Calculated properties

At the r²SCAN level, a Ga dangling bond (backed by three As) with added OH near the interface of Al2O3 on In0.5Ga0.5As(110) (1.1 Å into the In0.5Ga0.5As from interface 1, the upper (110) face of In0.5Ga0.5As against Al2O3) (remark: one site in one model; the passivant also bonds to other atoms; this method missed its lab check) shows a O-H bond length (charge state 0) of 0.969 Å, a harmonic O-H stretch wavenumber (charge state 0) of 3646 cm-1, an anharmonic O-H stretch wavenumber (charge state 0) of 3425 cm-1, a harmonic O-D stretch wavenumber (charge state 0) of 2654 cm-1 and an anharmonic O-D stretch wavenumber (charge state 0) of 2538 cm-1.
According to r²SCAN, an O vacancy with added 2 H near the interface of amorphous Al2O3 on ZnO(11-20) (distance from interface 1 into the amorphous Al₂O₃: 0.5 Å) (remark: one site in one model; this method missed its lab check) has a O-H bond length (charge state +2) of 1.002 Å, a harmonic O-H stretch wavenumber (charge state +2) of 2972 cm-1, an anharmonic O-H stretch wavenumber (charge state +2) of 2530 cm-1, a harmonic O-D stretch wavenumber (charge state +2) of 2164 cm-1 and an anharmonic O-D stretch wavenumber (charge state +2) of 1938 cm-1.
At the r²SCAN level, (V_O + H) near the interface of polar-oriented GaN with overlying SiO₂ (2.5 Å into amorphous SiO₂ from interface 1 (Ga face, (0001), of GaN)) (remark: one site in one model; the passivant doesn't stay bonded at the defect; this method missed its lab check) shows a O-H bond length (charge state +1) of 0.976 Å, a harmonic O-H stretch wavenumber (charge state +1) of 3522 cm-1, an anharmonic O-H stretch wavenumber (charge state +1) of 3295 cm-1, a harmonic O-D stretch wavenumber (charge state +1) of 2564 cm-1 and an anharmonic O-D stretch wavenumber (charge state +1) of 2443 cm-1.
At the r²SCAN level, a V_O–H pair near the amorphous Al₂O₃/β-Ga₂O₃(-201) heterointerface (distance from interface 1 into the amorphous Al₂O₃: 5.0 Å) (remark: one site in one model; the passivant doesn't stay bonded at the defect; this method missed its lab check) shows a O-H bond length (charge state +3) of 0.991 Å, a harmonic O-H stretch wavenumber (charge state +3) of 3213 cm-1, an anharmonic O-H stretch wavenumber (charge state +3) of 2908 cm-1, a harmonic O-D stretch wavenumber (charge state +3) of 2339 cm-1 and an anharmonic O-D stretch wavenumber (charge state +3) of 2179 cm-1.